Calculated properties

reaction cyclo[CCHCHCHCH]* → cyclo[CCCHCHCH]* + H* on Ni/Si-terminated NiSi(111) precovered with 13.0 Si per nm², 1.16 nm² cell by harmonic transition-state theory on RPBE//rev-vdW-DF2 -> log10 of the forward rate constant in s⁻¹ (200 °C) 1.8, log10 of the forward rate constant in s⁻¹ (300 °C) 3.8, log10 of the forward rate constant in s⁻¹ (400 °C) 5.2, log10 of the backward rate constant in s⁻¹ (300 °C, per site at unit coverages) -0.4